DFT results

Formula & Space group & System & Functional & Remark & Result \\
\hline
BaFe2F8 & C2 & - & vdW-DF2 & - & largest local magnetic moment (spin contribution) 4.035 Bohr magnetons \\
MoPd$_{12}$Sn$_{3}$ & P4/mmm, no. 123 & antimony incorporated on the tin sublattice (SbSn) (site 1 of 2), 1 out of 6 & r²SCAN & - & average DOS within approximately ±0.4 eV of the Fermi level 0.463 states/eV per atom; spin polarisation near the Fermi level 27.34 %; M$_{tot}$ per cell 2.889 Bohr magnetons; largest local magnetic moment (spin contribution) 1.246 Bohr magnetons \\
ScMo$_{2}$In$_{4}$ & I4/mmm, no. 139 & - & PBEsol & - & cell volume per atom 19.6 A^3/atom \\
(100) ZrCo$_{2}$P$_{2}$ surface & I4/mmm, no. 139 & slab thickness = 7.3 Å & LDA & - & average DOS within approximately ±0.2 eV of the Fermi level 0.795 states/eV per atom; largest local magnetic moment (spin contribution) 0.001 Bohr magnetons \\
Hf$_{4}$C$_{2}$AsS & P$\bar{6}$m2, no. 187 & - & optB88-vdW & doubtful: it includes the strain energy of another functional's geometry & ΔH$_{f}$ -1.34 eV per atom \\
RuRhPtAl$_{3}$ & Amm2, no. 38 & neutral vacancy on the aluminum sublattice (VAl) (next to 6 Al, 2 Pt, 4 Rh and 2 Ru), supercell size: 24 atoms, reference: pure elements & HSE06 & doubtful: it includes the strain energy of another functional's geometry & ΔE$_{f}$ 3.16 eV \\
Hf$_{2}$ZrSn$_{2}$S$_{10}$ & Cm, no. 8 & isolated sheet, 1 monolayer & SevenNet-0+D3(BJ) (machine-learned potential) & - & ΔH$_{f}$ -1.13 eV per atom \\
(010) Hg$_{3}$S$_{2}$Te surface & Cc, no. 9 & slab thickness = 19.4 Å & PET-OMAD-S (machine-learned potential) & - & surface formation energy 0.15 J/m2 \\